Calculated properties

formula  space group  system  theory  distance from Na to N (the 3 nearest N) [Å]  stretching force constant between Na and N (the 3 nearest N) [eV/Å²]  distance from Na to N (the 4th nearest N) [Å]  stretching force constant between Na and N (the 4th nearest N) [eV/Å²]
BN  F-43m, cubic  Na_B, charge state +1, 3 unpaired electrons  r²SCAN  1.91  15.1  1.92  14.9
wurtzite AlN  -  Na_Al, q = -2  GGA-PBEsol  2.15  5.4  2.20  4.0